Computed values

BLYP predicts that GaO [Imm2] (uniaxial [010] strain of +1%) has a calculated band gap of 1.5 eV. DFT-r2SCAN gives V3S2Se4 [P-3m1] (on the lattice of Sn3S2Se4) a calculated band gap of 0.0 eV. DFT-PBEsol predicts that MnAl5 [P-62m] (+1.5% biaxial strain in the (0001) plane, other dimensions held) has a calculated band gap of 0.0 eV. DFT-HSE06 gives VPd2Au [P4/mmm] (uniaxial [100] strain of +1.5%) a calculated band gap of 0.0 eV. DFT-r2SCAN gives Cs2TeI3Cl3 [Fmm2] a calculated band gap of 1.9 eV. DFT-r2SCAN predicts that ordered MgGeP0.5As1.5 [C2] has a calculated band gap of 1.5 eV. r2SCAN+rVV10 gives LaCuAl3 [I4mm] a calculated band gap of 0.0 eV. DFT-PBEsol predicts that La3NOS2 [C2/m] (+0.75% shear strain between [100] and [010]) has a calculated band gap of 1.8 eV.